Computed values

Compound & Space group & Method & Remark & ΔH$_f$ [eV atom⁻¹] \\
\hline
CsLiHgSe$_2$ & I$\bar{4}$m2 & r²SCAN & - & -1.06 \\
AgCu3Al2 & P3m1 & HSE & doubtful: it includes the strain energy of another functional's geometry & -0.03 \\
Ta$_2$NbWC$_2$ & P3m1 & HSE & doubtful: it includes the strain energy of another functional's geometry & -0.57 \\
CaHfTiPt$_2$ & I$\bar{4}$m2 & GGA-PBEsol & - & -0.79 \\
MoSSe & Cm & rev-vdW-DF2 & doubtful: it includes the strain energy of another functional's geometry & -0.86 \\
Rh$_3$Zn$_2$Sb & P$\bar{3}$m1 & PET-OMat-S (machine-learned potential) & - & -0.43 \\
GaB$_4$As$_4$Sb & I$\bar{4}$ & PET-OMAD-S (machine-learned potential) & - & 0.06 \\
HgInAlTe$_4$ & I$\bar{4}$ & GGA-PBEsol & - & -0.30 \\
MgPtCuSn & F$\bar{4}$3m & optPBE-vdW & - & -0.38 \\
TiSiO$_4$ & I$\bar{4}$ & GGA-PBEsol & - & -2.96 \\
SrAgSeCl & P4/nmm & r²SCAN & - & -1.64 \\
ZrNbRu$_2$ & P4/mmm & r²SCAN & - & -0.46 \\